- diamond cubic Si in Fd-3m, Ge on Si's site next to S on Si's site, net spin 0 μB at charge +2 and 1 μB at charge +1: r²SCAN (remark: such values missed their lab check) 0 K emission peak width (FWHM) for capture of a CBM electron by the +2 charge state 0.04 eV
- homogeneous gas-phase protolytic reaction between WH3Br2 and H2 producing WH4Br and HBr: collision-limit rate theory on CCSD(T)//ωB97X-D3(BJ) (remark: the same calculation in ωB97M-V missed its lab check on rates; no saddle was found, and the real rate may be far lower; strong spin-orbit coupling is left out) log10 of an upper limit on the rate constant (cm³ molecule⁻¹ s⁻¹) at 100 °C in the high-pressure limit -29.2, log10 of an upper limit on the rate constant (cm³ molecule⁻¹ s⁻¹) at 200 °C in the high-pressure limit -24.6, log10 of an upper limit on the rate constant (cm³ molecule⁻¹ s⁻¹) at 300 °C in the high-pressure limit -21.7, log10 of an upper limit on the rate constant (cm³ molecule⁻¹ s⁻¹) at 400 °C in the high-pressure limit -19.6